Calculated properties

the reaction Al(CH3CH(CH2)CH3)Cl* → Al(CH3CH(CH2)CH3)* + Cl* on Al/Cu-terminated η2-CuAl(001) (axes b < c < a); rev-vdW-DF2 (remark: this method missed its lab check); forward barrier Ea,fwd, referenced to the adsorbed reactant: 0.49 eV
amorphous In-Ga-O with In:Ga = 3:1, O atom (bonded to 3 In and 1 Ga at 1.88 to 2.33 Å), non-defective cell, melt-quench realization 7; HSE06 on r2SCAN geometries (remark: such values missed their lab check; a learned potential made the glass); ¹⁷O C_Q: 2.80 MHz
O-precovered Ru(0001) (0.25 ML, hcp sites, 2×2), C atom (in C6H5S; bonded to H and 2 C, and to O of the surface) of reacted PhSH (split into C6H5S (on O and Ru) and H (on Ru)), coverage 0.99 × 10¹⁴ cm⁻²; PBEsol ΔSCF on r2SCAN+rVV10 geometries (remark: not checked against measurements; other products may be lower); core-level C 1s binding-energy shift (relative to C bonded to H and 2 C in gaseous PhSH, C-C 1.39 to 1.40 Å, after adding the adsorbate-free surface's work function): 0.64 eV
TiN(001)/m-ZrO2(010)/TiN(001) stack, Zr atom (bonded to 4 O at 1.92 to 2.10 Å, 1 Cl at 2.61 Å and 1 N at 2.87 Å; bonded to the added Cl; 2.8 Å into the monoclinic ZrO2(010) from the electrode's outer plane) at Cl on O's site (2.3 Å into the monoclinic ZrO2(010) from the electrode's outer plane) in a stack; LAK ΔSCF on r2SCAN geometries (remark: atoms' shifts narrowly missed their lab check; one small model of the interface; the stack has a lower, rebuilt form; includes a wider rearrangement of the stack; the stack's own moments are left out; a final state screened by an electron from the metal, up to 1 eV under the poorly screened one; the oxide's binding energies are probably too high); Zr 3d XPS binding energy difference (solid vs. Fermi level minus gas-phase ZrF4 vs. vacuum level): -9.24 eV
Bi4 cluster on freestanding monolayer MoS2 with one in 16 top S atoms missing, lowest in energy among the flat-lying isomers; r2SCAN+rVV10; closest Bi···Bi contact within the cluster: 2.94 Å; shortest distance to a surface S atom: 3.48 Å; Bader net charge on the supported cluster (positive = electron-deficient): 0.34 e; cluster-projected net spin moment, Hirshfeld scheme: 0.1 μ_B; cluster–substrate binding energy excluding the relaxation of the detached cluster (positive = bound): 0.89 eV
NH2/NH-terminated β-Si3N4(0001) (6.0 NH2/nm², 6.0 NH/nm²), etch step (*N)2(*NH)Si(CH3) + HF(g) + H2O(g) → (*N)2SiF(CH3)···*NH2 + H2O(g) (HF adding across the Si-N back bond (to *NH), with H2O as the proton's relay), lateral cell size: 1.50 nm²; HSE06-D3(BJ)//r2SCAN+rVV10 (remark: r2SCAN+rVV10 missed its lab check on barriers); transition-state energy relative to the separated reactants: 0.13 eV; reverse activation barrier measured from an intermediate state: 0.34 eV
surface reaction CH2CHCH(ads) + O(ads) → CHCHCH(ads) + OH(ads) on Ir(100); r2SCAN+rVV10//rev-vdW-DF2 (remark: the same calculation in rev-vdW-DF2 missed its lab check); E_act vs. separately adsorbed reactants: 1.25 eV
elementary step SiCl2* → SiCl* + Cl* on the Cl-precovered (4.4 per nm²) Si-terminated Mo3Si(110) surface, periodic surface cell of 1.35 square nanometres; harmonic transition-state theory on optB88-vdW//rev-vdW-DF2 (remark: the same calculation in rev-vdW-DF2 missed its lab check on clean surfaces' barriers); log10 of the forward rate constant in s⁻¹ at 200 °C: 7.8; log10 of the forward rate constant in s⁻¹ at 300 °C: 8.7; log10 of the forward rate constant in s⁻¹ at 400 °C: 9.4; log10(k_rev/s⁻¹) at 300 °C, per site at unit coverages: 7.9
one Rh_Si substitutional defect at 0.6 Å depth under the h-MoSi2(10-11) surface with Si termination; rev-vdW-DF2 (remark: this method missed its lab check on pure metals); Rh_Si defect formation energy with chemical potentials from solid Rh and solid Si: 0.70 eV; segregation energy relative to the equivalent site 4.5 Å below the surface (negative if this site is favored): -0.69 eV
elementary step CH3NH2* → CH3NH* + H* on the Al/Cu-terminated θ-CuAl2(101) surface; harmonic transition-state theory on r2SCAN+rVV10//rev-vdW-DF2 (remark: the same calculation in rev-vdW-DF2 missed its lab check on barriers); log10 of the forward rate constant in s⁻¹ at 200 °C: 3.2; log10 of the forward rate constant in s⁻¹ at 300 °C: 4.9; log10 of the forward rate constant in s⁻¹ at 400 °C: 6.1; log10(k_rev/s⁻¹) at 300 °C, per site at unit coverages: 0.4; log10 of the reactive sticking probability at 300 °C: -1.4
Cl diffusion along the coherent interface of Ir(111) with Ru(0001), 1:1 lattice match, 0° rotation, strains of 0.5% and 0.5% in Ru; DFT-r2SCAN (remark: this method missed its lab check; an idealized interface); migration barrier of the Cl_Ir–V_Ir complex in the [-101] direction: 3.15 eV; migration barrier of the Cl_Ir–V_Ir complex in the [1-21] direction: 3.15 eV
O vacancy with added H and F near the interface of monoclinic HfO2(001) on amorphous SiO2, distance to interface 1 = 0.2 Å, in m-HfO2; DFT-r2SCAN (remark: one site in one model; the same calculation in HSE06 missed its lab check); trap level Et(0/-2) above EV of monoclinic HfO2: 4.52 eV
Si–O bond cleavage of Si(OH)3–OSi(CH3)3 by the F⁻ anion in aqueous solution (cluster model of a silylated oxide or low-k dielectric film), microsolvated by 3 extra waters, 1 mol/L etchant, associative route; PBE0-D3(BJ)/SMD//B3LYP-D4 (remark: this method missed its lab check); Gibbs energy change ΔG for forming the prereaction complex from the separated reactants at 25 °C: 7.4 kJ mol⁻¹; G(TS1) − G(separated reactants) for Si–F formation at 25 °C: 57.8 kJ mol⁻¹; ΔGIM relative to the sum of the isolated reactants (adduct intermediate, T = 25 °C): 43.2 kJ mol⁻¹; Gibbs free energy change ΔG on going from the separated reactants to the second TS (Si–O scission) at 25 °C: 76.1 kJ mol⁻¹; ΔG of the product complex vs. separated reactants (25 °C): 34.2 kJ mol⁻¹
partially F-substituted Si(100)-(2×1):Br (one Br per dimer atom, 0.8 Br nm⁻² exchanged for F), removal of one surface atom as SiF(g), in-plane supercell area: 1.18 nm2; rev-vdW-DF2//r2SCAN+rVV10 (remark: not checked against measurements; an upper bound); minimum removal energy over the sites sampled, any ligands coming from the surface: 5.64 eV
amorphous In-Ga-Zn oxide (In:Ga:Zn = 3:2:1), O atom (bonded to 3 In and 1 Ga; 2.40 Å from the defect) at an O vacancy (charge 0; the missing O was bonded to 2 In, 1 Ga and 1 Zn; nearest metals Ga at 1.5 Å, In at 2.1 Å, In at 2.6 Å, Zn at 2.9 Å and Zn at 3.0 Å); DFT-r2SCAN (remark: such values missed their lab check; a learned potential made the glass); ¹⁷O C_Q: -2.26 MHz; quadrupolar asymmetry: 0.47
solid Fe(hfac)2, molecular solid with C2/c symmetry, 4-formula-unit primitive cell, idealized ordered version of a disordered crystal; r2SCAN-D4//rev-vdW-DF2 (remark: the same calculation in rev-vdW-DF2 missed its lab check on differences between like compounds); E_sub (no ZPE or thermal corrections): 114.7 kJ mol⁻¹; ΔH_subl at 298 K (est., static energy less 2RT): 109.7 kJ mol⁻¹; D4 dispersion correction to the static sublimation energy: 64.5 kJ mol⁻¹
amorphous In-Zn-O with In:Zn = 1:2, O atom (neighbours Zn at 1.97 Å (which has 4 O), Zn at 2.07 Å (5 O), In at 2.08 Å (5 O), In at 2.29 Å (5 O); 2.93 Å from the defect) at an O vacancy (charge 0; the missing O was bonded to 1 In and 3 Zn; nearest metals Zn at 1.7 Å, Zn at 1.8 Å, In at 2.2 Å, Zn at 2.7 Å and In at 3.0 Å); LAK ΔSCF on r2SCAN geometries (remark: not checked against measurements; a learned potential made the glass; it may ionize in a larger cell; includes a lasting rearrangement of the glass); O 1s chemical shift in binding energy, referenced to the average of all O sites in the defect-free film: -0.14 eV
H2O adsorbed on Al-terminated D023-ZrAl3(110); rev-vdW-DF2 (remark: this method missed its lab check); binding energy to the surface (negative if bound): -0.59 eV
CF2 adsorbed on bare 4H-SiC(11-20), coverage 0.93 per nm², intact; r2SCAN+rVV10 (remark: at best metastable, as a reacted form is lower in r2SCAN+rVV10); shortest interfacial C-Si bond, adsorbate C to substrate Si: 2.12 Å; shortest C–C adsorbate–surface bond: 1.57 Å; largest change in C–F bond distance upon adsorption: 0.085 Å
added nitrogen atom in amorphous Ti37Al27C36, in one cell, at the highest saddle of the easiest endless path, with nearby atoms Al 1.81, Al 1.85, Al 1.93, Ti 2.41 Å away, without zero-point energy; DFT-r2SCAN (remark: not checked against measurements; a most stable site has a host atom moved to another place, and a lower one may have been missed; for H in metallic glasses such barriers are mostly above the measured ones; a learned potential made the glass); activation energy of the diffusion coefficient: 1.60 eV
NH/TiN(111) (1 ML, bulk-continuation N sites), surface Ti atom (bonded to 3 N, and to 2 Cl of the adsorbate; 1.0 Å above the adsorbate-free surface's top heavy atom) beside reacted Cl2 (split into 2 × Cl (on Ti)), coverage 1.08 × 10¹⁴ cm⁻²; RPBE ΔSCF on r2SCAN+rVV10 geometries (remark: its lab check passed, but had no case like this; an idealized termination; other products may be lower); XPS chemical shift of Ti 2p3/2 from the substrate component: 0.98 eV
amorphous La2Hf2O7, reaction Hf-O + NH3 → Hf-NH2 + H-O of one molecule with one Hf-O bond, at one 2.03 Å bond picked for a low transition state, with the attacked Hf bonded to 6 O, and the leaving O to 1 Hf and 3 La at angles of 87°, 95° and 96° to the bond; PBE0-D3(BJ) on r2SCAN+rVV10 geometries (remark: a learned potential made the glass; the attacked bond doesn't fully break; a higher saddle may lie on the way); calculated zone-centre energy gap of the cell at the reaction's saddle point: 6.05 eV
Si solute at the fcc Cu Σ7 (321)[-111] STGB, substitutional (Cu replaced), solute loading 4.18 atoms per nm²; LAK + Landauer transport (remark: the same calculation in r2SCAN missed its lab check on pure metals' clean boundaries; may not be converged); excess specific resistance relative to the clean boundary: 0.202 fΩ m²; areal resistance: 0.365 fΩ m²; mean reflection coefficient for electrons: 29.4 %; ballistic Landauer conductance per unit area: 0.8052 ×10¹⁵ S/m²
tetragonal SrTiO3(001) with a SrO top layer, originally bare, after O-to-Cl substitution of 2.5 O per nm² at 2 Cl per replaced O, reaction O(surface) + Cl2(g) → 2 Cl(surface) + 1/2 O2(g), in-plane supercell area: 1.21 nm2; HSE06//r2SCAN+rVV10 (remark: not checked against measurements; a rebuilt layer, which a real surface needn't reach); coverage-averaged reaction energy, 0 → this coverage: -2.41 eV